the association complex formed by Rh(CH<sub>3</sub>)<sub>2</sub>Cl and Al(CH<sub>3</sub>)<sub>3</sub> in the gas phase before they exchange ligands to yield Rh(CH<sub>3</sub>)<sub>3</sub> and Al(CH<sub>3</sub>)<sub>2</sub>Cl (singlet state) was studied in PBE0-D3(BJ)//ωB97X-D3(BJ) (remark: not checked against measurements), where its H(298 K) − ΣH(free reactants, 298 K) equals -108.2 kJ/mol.